First-principles data

At the a collision-limit estimate on r²SCAN-D4//PBE0-D3(BJ) level, the gas-phase reaction Ru(CO)4(PH3) → Ru(CO)4 + PH3 (remark: not checked against measurements) shows a log₁₀ of the upper-bound high-pressure-limit rate coefficient in s⁻¹ at 200 °C of 3.5, a log₁₀ of the upper-bound high-pressure-limit rate coefficient in s⁻¹ at 300 °C of 6.0 and a log₁₀ of the upper-bound high-pressure-limit rate coefficient in s⁻¹ at 400 °C of 7.7. According to a collision-limit estimate on PBE0-D3(BJ), the gas-phase reaction SbCl2(OMe) → SbCl2 + OMe (remark: not checked against measurements) has a log₁₀ of the upper-bound high-pressure-limit rate coefficient in s⁻¹ at 200 °C of -12.9, a log₁₀ of the upper-bound high-pressure-limit rate coefficient in s⁻¹ at 300 °C of -7.4 and a log₁₀ of the upper-bound high-pressure-limit rate coefficient in s⁻¹ at 400 °C of -3.5. According to a collision-limit estimate on PBE0-D3(BJ), the gas-phase reaction GeCl3(NSi2H6) → GeCl3 + NSi2H6 (NSi2H6: disilylamido) (remark: not checked against measurements) has a log₁₀ of the upper-bound high-pressure-limit rate coefficient in s⁻¹ at 200 °C of -19.4, a log₁₀ of the upper-bound high-pressure-limit rate coefficient in s⁻¹ at 300 °C of -12.5 and a log₁₀ of the upper-bound high-pressure-limit rate coefficient in s⁻¹ at 400 °C of -7.7. According to a collision-limit estimate on r²SCAN-D4//PBE0-D3(BJ), the gas-phase reaction Ir(triaz)3 → Ir(triaz)2 + triaz (triaz: 1,3-diisopropyltriazenido) (remark: not checked against measurements) has a log₁₀ of the upper-bound high-pressure-limit rate coefficient in s⁻¹ at 200 °C of -7.1, a log₁₀ of the upper-bound high-pressure-limit rate coefficient in s⁻¹ at 300 °C of -1.9 and a log₁₀ of the upper-bound high-pressure-limit rate coefficient in s⁻¹ at 400 °C of 1.7.